Formula  Symmetry  System  Theory  Remark  Result
β-Ga2O3  C2/m  Ti on Ga's site next to a vacancy of O, on the Ga site with 6 O neighbours at a mean 2.00 Å and the O site with 4 Ga neighbours at a mean 2.01 Å, net spin 0 μB at charge +3 and 1 μB at charge +2  DD-r2SCAN  one charge is never the lowest (negative U); the pair isn't bound at some charges  trap level Et − Ev (3+/2+) 3.34 eV; trap depth Ec − Et (3+/2+) 2.20 eV
an O vacancy with added NH near the interface of Al2O3 on Al0.25Ga0.75N(0001)  -  0.8 Å into the amorphous Al2O3 from interface 1, the Ga face, (0001), of Al0.25Ga0.75N against Al2O3  HSE06 hybrid DFT  one site in one model; a nearby site is lower; a lower state of another sort isn't counted; a lower structure may be missing; not checked against measurements  NH binding energy (positive = bound) vs. the free radical, charge state +2 before and after 2.35 eV; binding energy of NH (positive for bound) referenced to the free NH radical, EF at the valence-band maximum of Al0.25Ga0.75N 2.35 eV; passivation energy relative to a free NH radical (positive for binding), mid-gap Fermi level in Al0.25Ga0.75N 4.83 eV
(2×2)-O/Ru(0001), 0.25 ML in hcp hollow sites  -  band of the skeletal bend at N bonded to two C and two Ru (mixed with the rock of CH3 bonded to N; symmetric Ru-N stretch of N bonded to two C and two Ru; the highest in wavenumber of 3 such; one mode per cell) at the reacting site after the step Ti(NMe2)4 → Ti(NMe2)3* + NMe2*, supercell cross-section 1.0 nm²  rev-vdW-DF2  such values missed their lab check in r2SCAN+rVV10; the product may have lower forms  band position (harmonic approximation) 513 cm-1
amorphous gallium-zinc oxide (1:1 Ga:Zn)  -  O atom (bonded to 2 Ga and 1 Zn; to 1 Ga and 2 Zn without the defect; 3.66 Å from the defect) at an O vacancy (charge +2; the missing O was bonded to 4 Zn; nearest metals Zn at 2.3 Å, Zn at 2.5 Å, Zn at 2.7 Å, Zn at 2.7 Å and Ga at 3.3 Å)  LAK on r2SCAN geometries  such values missed their lab check; a learned potential made the glass  ¹⁷O quadrupole coupling C_Q (eQV_zz/h) 3.62 MHz
O-site N with added H close to the a-SiO2/a-InGaZnO4 interface  -  1.3 Å into the a-SiO2 from interface 1  HSE06 hybrid DFT  one site in one model; the passivant doesn't stay bonded at the defect  total spin magnetic moment (q = +1) 1 μB; maximum on-site spin moment from Hirshfeld partitioning, on N, charge state +1 0.74 μB
cleavage of the Si–Si bond in the Si cluster model Si(SiH3)(OH)2-SiH3 by aqueous F⁻  -  with 2 extra explicit water molecules and 1 M etchant, via an associative route  DLPNO-CCSD(T)/CBS//B3LYP-D4 plus ωB97M-V/SMD solvation  this method missed its lab check  Gibbs free energy change from the separated reactants to the product complex at 25 °C -90.5 kJ/mol
a Si vacancy with added 4 H near the interface of HfO2/SiO2 on Si0.75Ge0.25(001) strained to Si  -  3.1 Å into the Si0.75Ge0.25 from interface 1, the upper (001) face of Si0.75Ge0.25 against SiO2  r2SCAN meta-GGA  one site in one model; shallow levels aren't counted  stable charge from the valence band maximum to the conduction band minimum of Si0.75Ge0.25 0.00 e
one adsorbed Ir atom on a (111)-oriented Ni substrate compressed by 1.5% along both in-plane directions  -  -  transition-state theory on r2SCAN+rVV10  not checked against measurements; the prefactor is assumed, and may be tenfold off; only a scale, as the barrier is under 3 kT  k_hop per path along the easiest direction (T = 25 °C) 8.9e+11 s⁻¹; k_hop per path along the easiest direction (T = 100 °C) 1.6e+12 s⁻¹; k_hop per path along the easiest direction (T = 250 °C) 3.6e+12 s⁻¹; k_hop per path along the easiest direction (T = 400 °C) 5.9e+12 s⁻¹
amorphous In-Ga-Zn oxide (In:Ga:Zn = 3:2:1)  -  In atom (bonded to 6 O; 3.25 Å from the defect) at interstitial H (charge -1; as a hydroxyl; nearest metals Ga at 2.3 Å, Ga at 2.5 Å, In at 2.6 Å, In at 3.1 Å and In at 3.2 Å)  HSE06 on r2SCAN geometries  such values missed their lab check, which had only other elements; a learned potential made the glass; metals trap two of the electrons, and in HSE06 such forms are almost never as stable as charge +1; includes a lasting rearrangement of the glass  QCC C_Q for In-115 261 MHz
Ga–O cleavage of [Ga(OH)3-OSi(OH)3]⁻(aq) by OH⁻(aq) (Ga silicate cluster model)  -  with 3 extra water molecules treated explicitly, 1 mol L⁻¹ etchant, via hydrolysis  ωB97M-V/C-PCM//B3LYP-D4  this method missed its lab check; continuum solvation is poor at so high a charge; the metal has fewer neighbors than in many solids, so may react far more easily than its film; the metal may hold too few waters; ωB97M-V's barriers on metals are below measured ones; forms with a further bridge, which can be much lower, were left out  largest free energy barrier at 25 °C measured from the reactants or any preceding minimum 33.3 kJ/mol; log10 of the Eyring rate constant per bond (s⁻¹) at 25 °C and 1 M etchant 7.0
Ni diffusion along the Σ5 (310)[001] symmetric tilt grain boundary in fcc Rh  -  -  r2SCAN meta-GGA  this method missed its lab check  segregation energy, E_seg, with respect to the most stable bulk site in Rh (negative for attraction) -0.15 eV
HF-mediated aqueous Si-O bond scission in Si(C2H5)(CH3)2-OSiH3, modelling a silylated oxide or a low-k film  -  explicit solvation by 3 extra waters, 1 molar etchant, direct channel, not via an adduct  r2SCAN-D4/SMD//B3LYP-D4  this method missed its lab check  G_rel of the reactant complex (RC) at 25 °C, with the infinitely separated reactants set to zero 23.8 kJ/mol; ΔG(25 °C) for separated reactants → TS (Si–O cleavage with Si–F formation and 4 H transfers) 99.2 kJ/mol; Gibbs free energy change from the separated reactants to the product complex at 25 °C 18.0 kJ/mol
pristine C54 TiSi2(001)  -  C atom (bonded to 3 H and O) of intact adsorbed SiMe3(OMe), areal coverage of 0.64 per square nanometer  r2SCAN on r2SCAN+rVV10 geometries  the thin slab distorts; the surface is metastable, as it has a lower form; at best metastable, as a reacted form is lower; a bond of the surface opens  Q_Bader of C (ground state) 0.39 e; final-state partial charge on C from Bader analysis, including the charge of the core hole -0.66 e; Bader electron gain ΔN of the adsorbate in response to core ionization (overestimates the transferred charge) 0.43
low-density a-InGaZnO4 (ρ = 5.53 g/cm³)  -  O atom (bonded to 2 Ga and 1 Zn; to 1 In, 2 Ga and 1 Zn without the defect; 3.20 Å from the defect) at an O vacancy with one H 2.6 Å away (charge -1; as H on metal; the missing O was bonded to 2 In and 1 Zn; the metals nearest to the vacant site are In at 1.5 Å, In at 1.9 Å, Zn at 3.3 Å, Zn at 3.4 Å and Zn at 3.5 Å)  r2SCAN meta-GGA  not checked against measurements; a learned potential made the glass; the structure isn't a minimum in HSE06; metals trap two of the electrons, and in HSE06 such forms are almost never as stable as charge +1; without the cell's charged background, about 0.2 eV higher per unit of positive charge; with the core hole its sign may differ  initial-state O 1s core-level shift (CLS) from the mean O binding energy in the defect-free film 0.17 eV; defect-induced initial-state shift in the O 1s binding energy of the same atom 0.23 eV
Ta2AlC  P63/mmc  interstitial Pd  RPBE on r2SCAN geometries  not checked against measurements  heat of solution of Pd from bulk palladium 0.37 eV
a Si vacancy near the interface of SiO2 on the polar faces of 4H-SiC (model 4)  -  6.4 Å into the 4H-SiC from interface 2, the C face, (000-1), of 4H-SiC against SiO2, at a site bonded to 4 C  HSE06 hybrid DFT  one site in one model  total spin magnetic moment (q = -4) 0.00 μB; shortest C···C separation across the vacancy, charge state -4 3.32 Å